DFT results

At the DFT-HSE06 level, Fe on Al's site in α-Al2O3 (R-3c) (charge -1, spin 2, about C1 symmetry, nucleus: Al with 6 O at 1.86 to 1.99 Å, 3.44 Å from the atom with the most spin) shows a quadrupole coupling eQVzz/h of ²⁷Al of -5.04 MHz, a field-gradient asymmetry η of 0.32, a net spin on the atom (in its Voronoi cell) of 0.002 electrons, a net s spin on the atom (in its PAW sphere) of 0.001 electrons, a net p spin on the atom (in its PAW sphere) of 0.001 electrons and a net d spin on the atom (in its PAW sphere) of 0.001 electrons.

According to r2SCAN-D4//ωB97X-D3(BJ), the reaction MnCl(CO)₅(g) + e⁻ → MnCl(CO)₄⁻(g) + CO(g) (remark: not checked against measurements) has a thermochemical threshold energy at 0 K of -1.33 eV.